r²SCAN+rVV10 run on a free-standing (100) film of 6 cation layers cut from θ (C2/m) Al2O3, indexed on a 11.8 × 2.9 × 5.6 Å cell, 2×1 cell, with 2 HCl taken up on each face per 33 Å² cell (remark: not checked against measurements) finished: Bader group charge averaged over surface OH species with 3-fold cation coordination = -0.89 e